DFT results

| Crystal | Space group | Case | Functional | Remark | Magnetic moment [μB per atom] |
|---|---|---|---|---|---|
| NiVLaP2 | I-4m2 | (100) facet, 7.6 Å film | r²SCAN | - | 0.40 |
| Ti5Mn4Cu | P4/mmm | - | r²SCAN | doubtful | 0.28 |
| Fe5Pt2PdNi2 | Pmmm | - | HSE12s | doubtful: the cells may be in different spin or electronic states, so their differences needn't come from the stated change | 1.93 |
| Sc2Fe2CSn2 | C2/m | - | vdW-DF | - | 0.65 |
| Ni2MnSc3 | P4/mmm | (110) facet, 4.4 Å film | HSE | - | 0.53 |
| Pt8Fe2Mn | C2/m | - | vdW-DF2 | - | 1.06 |
| CuNiO2 | C2/m | (100) surface, 9.7 Å film | GGA-PBEsol | - | 0.25 |
| Co2Pd | P-62m | (10-10) surface, 15.5 Å film | HSE | doubtful: the cells may be in different spin or electronic states, so their differences needn't come from the stated change | 1.45 |